Calculated properties

Q: What does r2SCAN give for C3 Nb1 Ti5 (C2/m, No. 12)?
A: The Ti 3d partial density of states at the Fermi level per eV per Ti atom is 0.80, the Nb 4d partial density of states at the Fermi level per eV per Nb atom is 0.55 and the C 2p partial density of states at the Fermi level per eV per C atom is 0.056.

Task: estimate the r2SCAN+rVV10 result for scandium monoselenide (ScSe) (Cmcm, No. 63).
Answer: Sc 3d partial density of states at the Fermi level per eV per Sc atom 0.70 and Se 4p partial density of states at the Fermi level per eV per Se atom 0.068

Q: What does r2SCAN+rVV10 give for La1 S6 Sn3 (P2$_1$/m, No. 11)?
A: The La 5d partial density of states at the Fermi level per eV per La atom is 0.19, the La 4f partial density of states at the Fermi level per eV per La atom is 0.089, the Sn 5s partial density of states at the Fermi level per eV per Sn atom is 0.41, the Sn 5p partial density of states at the Fermi level per eV per Sn atom is 0.095 and the S 3p partial density of states at the Fermi level per eV per S atom is 0.32.

Q: What does r2SCAN give for Ca1 Ir1 Mg1 (Pnma, No. 62)?
A: The Ca 3d partial density of states at the Fermi level per eV per Ca atom is 0.25 and the Ir 5d partial density of states at the Fermi level per eV per Ir atom is 0.46.

Task: estimate the r2SCAN result for LaFeRuGe2 (I-4m2).
Answer: La 5d partial density of states at the Fermi level per eV per La atom 0.47, La 4f partial density of states at the Fermi level per eV per La atom 0.062, Fe 3d partial density of states at the Fermi level per eV per Fe atom 0.91, Ru 4d partial density of states at the Fermi level per eV per Ru atom 0.62, Ge 4s partial density of states at the Fermi level per eV per Ge atom 0.015 and Ge 4p partial density of states at the Fermi level per eV per Ge atom 0.14

Q: What does r2SCAN+rVV10 give for Ta9NbSeS3 (P4mm)?
A: The Ta 5d partial density of states at the Fermi level per eV per Ta atom is 0.55, the Nb 4d partial density of states at the Fermi level per eV per Nb atom is 0.70, the Se 4p partial density of states at the Fermi level per eV per Se atom is 0.10 and the S 3p partial density of states at the Fermi level per eV per S atom is 0.093.

Q: What does r2SCAN give for Cr1 Fe14 Si1 (Cmmm, No. 65)?
A: The Cr 3d partial density of states at the Fermi level per eV per Cr atom is 1.04, the Fe 3d partial density of states at the Fermi level per eV per Fe atom is 0.47 and the Si 3p partial density of states at the Fermi level per eV per Si atom is 0.29.

Q: What does r2SCAN give for Cu2 Ge1 In1 La1 (P4/nmm, No. 129)?
A: The La 5d partial density of states at the Fermi level per eV per La atom is 0.64, the La 4f partial density of states at the Fermi level per eV per La atom is 0.079, the Cu 3d partial density of states at the Fermi level per eV per Cu atom is 0.12, the In 5s partial density of states at the Fermi level per eV per In atom is 0.036, the In 5p partial density of states at the Fermi level per eV per In atom is 0.36 and the Ge 4s partial density of states at the Fermi level per eV per Ge atom is 0.021.

Task: estimate the r2SCAN result for Al5 Cu1 Mo2 (P4/mmm, No. 123).
Answer: Mo 4d partial density of states at the Fermi level per eV per Mo atom 0.23, Cu 3d partial density of states at the Fermi level per eV per Cu atom 0.051 and Al 3p partial density of states at the Fermi level per eV per Al atom 0.043

Task: estimate the r2SCAN result for CuTi4N3 (P63/mmc).
Answer: Cu 3d partial density of states at the Fermi level per eV per Cu atom 0.18, Ti 3d partial density of states at the Fermi level per eV per Ti atom 0.60 and N 2p partial density of states at the Fermi level per eV per N atom 0.067

Task: estimate the r2SCAN result for N1 S5 Y5 (C2/m, No. 12).
Answer: Y 4d partial density of states at the Fermi level per eV per Y atom 0.51, N 2p partial density of states at the Fermi level per eV per N atom 0.054 and S 3p partial density of states at the Fermi level per eV per S atom 0.046

Task: estimate the r2SCAN result for Ca1 Cu2 La3 (Pmc2$_1$, No. 26).
Answer: Ca 3d partial density of states at the Fermi level per eV per Ca atom 0.59, La 5d partial density of states at the Fermi level per eV per La atom 1.14, La 4f partial density of states at the Fermi level per eV per La atom 0.13 and Cu 3d partial density of states at the Fermi level per eV per Cu atom 0.084

Task: estimate the r2SCAN result for Pt4 Sn4 Y3 (Immm, No. 71).
Answer: Y 4d partial density of states at the Fermi level per eV per Y atom 0.54, Pt 5d partial density of states at the Fermi level per eV per Pt atom 0.26, Sn 5s partial density of states at the Fermi level per eV per Sn atom 0.026 and Sn 5p partial density of states at the Fermi level per eV per Sn atom 0.30

Task: estimate the r2SCAN result for La4MgFe (F-43m).
Answer: La 5d partial density of states at the Fermi level per eV per La atom 1.06, La 4f partial density of states at the Fermi level per eV per La atom 0.098 and Fe 3d partial density of states at the Fermi level per eV per Fe atom 0.87

Task: estimate the r2SCAN result for As2 Ga1 Se3 Y6 (C2/m, No. 12).
Answer: Y 4d partial density of states at the Fermi level per eV per Y atom 0.40, Ga 4s partial density of states at the Fermi level per eV per Ga atom 0.002, Ga 4p partial density of states at the Fermi level per eV per Ga atom 0.36, As 4s partial density of states at the Fermi level per eV per As atom 0.002, As 4p partial density of states at the Fermi level per eV per As atom 0.058 and Se 4p partial density of states at the Fermi level per eV per Se atom 0.051

Task: estimate the r2SCAN result for Ge2 Ir1 Zr6 (P-62m, No. 189).
Answer: Zr 4d partial density of states at the Fermi level per eV per Zr atom 1.25, Ir 5d partial density of states at the Fermi level per eV per Ir atom 0.52, Ge 4s partial density of states at the Fermi level per eV per Ge atom 0.013 and Ge 4p partial density of states at the Fermi level per eV per Ge atom 0.25

Q: What does r2SCAN give for HfMo3 (Immm)?
A: The Hf 5d partial density of states at the Fermi level per eV per Hf atom is 0.52 and the Mo 4d partial density of states at the Fermi level per eV per Mo atom is 0.47.

Q: What does r2SCAN give for Ag1 Au1 Ni1 (P4/nmm, No. 129)?
A: The Ni 3d partial density of states at the Fermi level per eV per Ni atom is 1.25, the Ag 4d partial density of states at the Fermi level per eV per Ag atom is 0.038 and the Au 5d partial density of states at the Fermi level per eV per Au atom is 0.12.

Task: estimate the r2SCAN result for Mn5 Si3 (Cmmm, No. 65).
Answer: Mn 3d partial density of states at the Fermi level per eV per Mn atom 0.74 and Si 3p partial density of states at the Fermi level per eV per Si atom 0.15

Task: estimate the r2SCAN result for Al1 Ba1 Mg3 (P2$_1$/m, No. 11).
Answer: Ba 5d partial density of states at the Fermi level per eV per Ba atom 0.97 and Al 3p partial density of states at the Fermi level per eV per Al atom 0.69

Task: estimate the r2SCAN result for Sr3Cu4Sn4 (Immm).
Answer: Sr 4d partial density of states at the Fermi level per eV per Sr atom 0.37, Cu 3d partial density of states at the Fermi level per eV per Cu atom 0.11, Sn 5s partial density of states at the Fermi level per eV per Sn atom 0.025 and Sn 5p partial density of states at the Fermi level per eV per Sn atom 0.57

Task: estimate the r2SCAN result for C1 Pd1 V2 (P6$_3$/mmc, No. 194).
Answer: V 3d partial density of states at the Fermi level per eV per V atom 1.09, Pd 4d partial density of states at the Fermi level per eV per Pd atom 0.46 and C 2p partial density of states at the Fermi level per eV per C atom 0.058

Task: estimate the r2SCAN result for La1 Y3 (Cmcm, No. 63).
Answer: La 5d partial density of states at the Fermi level per eV per La atom 0.91, La 4f partial density of states at the Fermi level per eV per La atom 0.11 and Y 4d partial density of states at the Fermi level per eV per Y atom 0.89

Q: What does r2SCAN give for Ca3 Pt2 Sn4 (C2/m, No. 12)?
A: The Ca 3d partial density of states at the Fermi level per eV per Ca atom is 0.32, the Pt 5d partial density of states at the Fermi level per eV per Pt atom is 0.23, the Sn 5s partial density of states at the Fermi level per eV per Sn atom is 0.033 and the Sn 5p partial density of states at the Fermi level per eV per Sn atom is 0.39.

Q: What does r2SCAN give for Al1 Au1 Nb6 (Pm-3, No. 200)?
A: The Nb 4d partial density of states at the Fermi level per eV per Nb atom is 1.51, the Au 5d partial density of states at the Fermi level per eV per Au atom is 0.31 and the Al 3p partial density of states at the Fermi level per eV per Al atom is 0.30.

Task: estimate the r2SCAN result for In1 Sc6 Zr3 (P2$_1$/m, No. 11).
Answer: Sc 3d partial density of states at the Fermi level per eV per Sc atom 0.71, Zr 4d partial density of states at the Fermi level per eV per Zr atom 0.76, In 5s partial density of states at the Fermi level per eV per In atom 0.030 and In 5p partial density of states at the Fermi level per eV per In atom 0.23

Q: What does r2SCAN+rVV10 give for Ac2 Hg1 O2 (I4/mmm, No. 139)?
A: The Hg 5d partial density of states at the Fermi level per eV per Hg atom is 0.008, the Ac 6d partial density of states at the Fermi level per eV per Ac atom is 0.58, the Ac 5f partial density of states at the Fermi level per eV per Ac atom is 0.14 and the O 2p partial density of states at the Fermi level per eV per O atom is 0.089.

Task: estimate the r2SCAN result for Ru2 Sn3 (Pcca, No. 54).
Answer: Ru 4d partial density of states at the Fermi level per eV per Ru atom 0.070, Sn 5s partial density of states at the Fermi level per eV per Sn atom 0.003 and Sn 5p partial density of states at the Fermi level per eV per Sn atom 0.010

Q: What does r2SCAN give for Ce1 Ir1 Sn1 (P-62m, No. 189)?
A: The Ce 5d partial density of states at the Fermi level per eV per Ce atom is 0.24, the Ce 4f partial density of states at the Fermi level per eV per Ce atom is 1.75, the Ir 5d partial density of states at the Fermi level per eV per Ir atom is 0.11, the Sn 5s partial density of states at the Fermi level per eV per Sn atom is 0.006 and the Sn 5p partial density of states at the Fermi level per eV per Sn atom is 0.10.

Task: estimate the r2SCAN result for Ge1 Ru2 Sn1 (P4/mmm, No. 123).
Answer: Ru 4d partial density of states at the Fermi level per eV per Ru atom 0.24, Sn 5s partial density of states at the Fermi level per eV per Sn atom 0.036, Sn 5p partial density of states at the Fermi level per eV per Sn atom 0.089, Ge 4s partial density of states at the Fermi level per eV per Ge atom 0.057 and Ge 4p partial density of states at the Fermi level per eV per Ge atom 0.041

Task: estimate the r2SCAN result for Mg5 Rh3 (Cmmm, No. 65).
Answer: Rh 4d partial density of states at the Fermi level per eV per Rh atom 0.21

Task: estimate the r2SCAN result for Nb (Fddd).
Answer: Nb 4d partial density of states at the Fermi level per eV per Nb atom 0.94